First-principles data

Compound  Symmetry  Case  Theory  Remark  Result
β-Ga2O3  C2/m, No. 12  vacancy–Be complex (V_O–Be_Ga), with the Ga site 6-coordinated by O (⟨d⟩ = 2.00 Å) and the O site 3-coordinated by Ga (⟨d⟩ = 1.87 Å), net spin moment 1 μ_B at q = 0, 0 μ_B at q = -1, q = 0 metastable  DD-r2SCAN  one charge is never the lowest (negative U); the host also self-traps holes; such values missed their lab check  vertical emission energy for recombination of a valence band hole with the defect in charge state -1 1.78 eV; vertical hole photoionization energy of the defect in charge state 0 4.67 eV
Si  -  C–Pt complex (C_i–Pt_Si), total spin moment of 0 μB in the 0 charge state and 1 μB in the -1 charge state, with a metastable structure in the 0 charge state  HISS  the same atoms are lower as another defect; a lower electronic state was found; such values missed their lab check  vertical emission energy for recombination of a conduction band electron with the defect in charge state 0 0.45 eV; vertical defect-to-conduction-band transition energy, initial charge -1 1.34 eV; vertical emission energy for recombination of a valence band hole with the defect in charge state -1 0.08 eV; vertical hole photoionization energy of the defect in charge state 0 0.97 eV
alpha-Al2O3  R-3c  Co on Al's site, net spin 1 μB at charge +1 and 0 μB at charge 0  DD-r2SCAN  a lower electronic state was found; such values missed their lab check  vertical emission energy for recombination of a conduction band electron with the defect in charge state +1 7.41 eV; vertical defect-to-conduction-band transition energy, initial charge 0 9.29 eV; vertical emission energy for recombination of a valence band hole with the defect in charge state 0 0.86 eV; vertical hole photoionization energy of the defect in charge state +1 2.73 eV
HfZrO4  Pc  Y on Zr's site next to a vacancy of O, on the O site with 1 Hf + 2 Zr neighbours at a mean 2.11 Å, net spin 0 μB at charge -1 and 1 μB at charge -2, in a metastable form at charge -1  DD-r2SCAN  one charge is never the lowest (negative U); the pair isn't bound at some charges; the host also self-traps holes; such values missed their lab check  vertical emission energy for recombination of a valence band hole with the defect in charge state -2 4.78 eV